Computed values

Task: estimate the r2SCAN+rVV10 result for the reaction H* + H* → H2(g) (recombinative desorption) at neighbouring atoms of two dimers in one row (Si-H and Si-H) on H-covered Si(001)-2×1, with one C atom as the first atom's partner in its dimer (slab model with a 2.36 nm² lateral cell).
Answer: H-H distance at the transition state (a bond that the reaction forms) 0.80 Å, Si-H distance at the transition state (a bond that the reaction breaks, shorter of two) 2.31 Å, Si-H distance at the transition state (a bond that the reaction breaks, longer of two) 2.32 Å and lower bound on the transition state's imaginary frequency 285 cm-1

Q: What does r2SCAN+rVV10 give for the reaction AsH2* + H* → AsH* + H2(g) (elimination from an adsorbed fragment; the group's H leaves with the other site's H) at two bonded surface atoms (Si-AsH2 and Si-H) on otherwise H-terminated Si(110) (simulation box cross-sectional area: 1.25 nm2)?
A: The H-H distance at the transition state (a bond that the reaction forms) is 0.79 Å, the As-H distance at the transition state (a bond that the reaction breaks) is 2.44 Å, the Si-H distance at the transition state (a bond that the reaction breaks) is 2.33 Å and the lower bound on the transition state's imaginary frequency is 318 cm-1.

Q: What does r2SCAN+rVV10 give for the reaction H* + H* → H2(g) (recombinative desorption) at the two atoms of one dimer (Si-H and Ge-H) on H-covered Si(001)-2×1 (2.36 nm² cell) (remark: other bonds change too; the surface rearranged as it relaxed)?
A: The H-H distance at the transition state (a bond that the reaction forms) is 1.01 Å, the Si-H distance at the transition state (a bond that the reaction breaks) is 1.65 Å, the Ge-H distance at the transition state (a bond that the reaction breaks) is 2.11 Å and the lower bound on the transition state's imaginary frequency is 901 cm-1.

Task: estimate the r2SCAN+rVV10 result for the reaction O-AlMe(OiPr)* + H → O-AlMe(OCMe2)* + H2 (hydrogen abstraction by a radical; following O-H* + AlMe2(OiPr) → O-AlMe(OiPr)* + CH4; the grafted Al is bonded to one O and one OH of the surface) on SiO₂(101) surface (α-cristobalite) bearing 4.9 OH/nm² as single silanols (slab model with a 1.63 nm² lateral cell).
Answer: H-H distance at the transition state (a bond that the reaction forms) 1.17 Å, C-H distance at the transition state (a bond that the reaction breaks) 1.20 Å and lower bound on the transition state's imaginary frequency 427 cm-1

Task: estimate the r2SCAN+rVV10 result for the reaction H* + H* → H2(g) (recombinative desorption) at two bonded surface atoms (Ge-H and Ge-H) on H-terminated Ge(110) (slab model with a 1.36 nm² lateral cell).
Answer: H-H distance at the transition state (a bond that the reaction forms) 0.91 Å, Ge-H distance at the transition state (a bond that the reaction breaks, shorter of two) 1.95 Å, Ge-H distance at the transition state (a bond that the reaction breaks, longer of two) 1.96 Å and lower bound on the transition state's imaginary frequency 715 cm-1